Computed values

| crystal | functional | remark | result |
|---|---|---|---|
| HfO2 (100) (polar orthorhombic hafnia structure) with a Pd (001) overlayer | r2SCAN+rVV10 | this method failed a lab check: a work of adhesion's change between two substrates | work of separation 1.38 J/m²; work of adhesion (at most twice the metal's surface energy) 1.38 J/m²; contact angle 110 degrees |
| SrMg2As2 (0001) [P-3m1] on a SnTe (111) [Fm-3m] substrate | r2SCAN+rVV10 | - | work of separation 0.717 J/m²; shortest distance across 2.91 Å; interface dipole -0.591 eV |
| P6/mmm TaB2(0001) on C2/c SrAl4O7(100) | r2SCAN+rVV10 | this method failed a lab check: work of separation | work of separation 1.69 J/m² |
| TiAl3 (001) [I4/mmm] on a ThIr5 (0001) [P6/mmm] substrate | r2SCAN+rVV10 | - | work of separation 5.77 J/m²; shortest distance across 2.47 Å; contact potential -1.16 eV |
| P4/mcc TaTe4(100) on P63/mmc Ru(0001) | r2SCAN+rVV10 | - | work of separation 1.72 J/m²; shortest distance across 2.53 Å; contact potential -0.532 eV |
| Mg2SiO4 (100) [Pnma] on a Ga2O3 (100) [C2/m] substrate | r2SCAN+rVV10 | - | work of separation 1.19 J/m²; shortest distance across 1.95 Å; interface dipole -1.62 eV |
| I4/mmm Na4OI2(001) on Fd-3m Si(110), fit 3 | r2SCAN+rVV10 | - | work of separation 0.289 J/m²; shortest distance across 3.07 Å; interface dipole -0.834 eV |
| Pm-3n Cr3Si(100) on Im-3m W(100), fit 4 | r2SCAN+rVV10 | - | work of separation 5.64 J/m²; shortest distance across 2.35 Å; contact potential -0.322 eV |
| Ni(111) on MoN(10−11) (δ-MoN structure) | r2SCAN+rVV10 | - | work of separation 3.51 J/m²; work of adhesion (at most twice the metal's surface energy) 3.51 J/m²; contact angle 65.1 degrees; spacing 1.70 Å |
| Fm-3m Rh(111) on F-43m GaAs(111)A, fit 2 | r2SCAN+rVV10 | this method failed a lab check: work of separation | work of separation 2.60 J/m² |
| MgCu2 (100) [Fd-3m] on a Cu (100) [Fm-3m] substrate, coincidence cell 2 | r2SCAN+rVV10 | - | work of separation 3.21 J/m²; shortest distance across 2.45 Å; contact potential -0.327 eV |
| HfS2 (0001) [P-3m1] on an AlNbO4 (110) [C2/m] substrate, coincidence cell 2 | r2SCAN+rVV10 | - | work of separation 0.360 J/m²; shortest distance across 2.73 Å; interface dipole -0.317 eV |